Formula & Space group & System & Method & Remark & Result \\
\hline
RbO3 & P21 & - & r²SCAN & - & lowest zone-center optical phonon frequency (negative if imaginary) -95.10 cm-1 \\
MgHfF6 & C2/m & - & GGA-PBEsol & - & static dielectric constant ε$_0$ 5 \\
BiSb3O6 & Pc & - & r²SCAN & - & hole effective mass m$_h$* harmonically averaged over directions 1.013 m_e; highest Γ-point phonon frequency of the simulation cell 687.3 cm-1; energy relative to the composition-weighted average of Bi$_2$O$_3$ and Sb$_2$O$_3$ in their Pccn forms -6.37 meV atom⁻¹ \\
MgCdGe$_2$As$_4$ & I$\bar{4}$ & - & B1WC & - & calculated minimum vertical band gap 1.002 eV \\
GaZrN$_2$ & C2/m & - & HSE & - & volume 11 Å3/atom \\
PdNiGe & P4/nmm & -1.5% biaxial strain in the (110) plane & r2SCAN+rVV10 & - & DOS within ~0.2 eV of E$_F$ 0.160 states/eV per atom \\
BaIrGe & P4/nmm & -3% biaxial strain in the (001) plane & SevenNet-0 (machine-learned potential) & without LO-TO splitting & highest optical phonon frequency at Γ 235 cm-1 \\
Hf10ZnCd & I4/mmm & - & vdW-DF3-opt1 & - & volume 21 Å3/atom \\
LuCoSi & P4/nmm & - & r²SCAN & - & DOS within ~0.2 eV of E$_F$ 0.584 states/eV per atom; Hill-averaged shear modulus G$_H$ 74.86 GPa; aggregate Young's modulus Y (VRH) 184.0 GPa; elastic constant C$_{11}$ 222.2 GPa; elastic constant C$_{12}$ 68.69 GPa; elastic constant C$_{13}$ 80.40 GPa \\
SrNbNO$_2$ & I4cm & - & GGA-PBEsol & - & volume 13 Å3/atom \\
MoSi$_5$Sn$_6$ & P3m1 & - & WC & - & DOS within ~0.4 eV of E$_F$ 0.264 states/eV per atom; electron spin polarization in an energy window around E$_F$ 17.07 %; largest local magnetic moment (spin contribution) 1.706 μ_B \\
Ca$_3$BAsO$_3$ & P6$_3$/mmc & - & HSEsol & - & calculated minimum vertical band gap 2.937 eV \\
MgSi$_5$ & P$\bar{6}$m2 & - & GGA-PBEsol & - & calculated energy gap 0.0 eV \\
BaSrCrTaO$_6$ & F$\bar{4}$3m & P = 4 GPa & AM05 & not the ground state & largest local magnetic moment (spin contribution) 2.557 μ_B \\
W$_3$Mo$_3$Al$_2$ & R32 & - & GGA-PBEsol & - & lowest zone-center optical phonon frequency (negative if imaginary) 133.4 cm-1; ρ$_{ab}$ (phonon-limited, 300 K) 24.34 uOhm cm; phonon-limited resistivity along the c axis at 300 K 24.20 uOhm cm; e-ph coupling constant 0.368; mean free path l$_e$ of conduction electrons at 300 K 6.069 nm \\
MgSc$_2$Pd$_3$ & P4/mmm & - & PET-OMat-S (machine-learned potential) & - & lowest zone-center optical phonon frequency (negative if imaginary) 78.25 cm-1 \\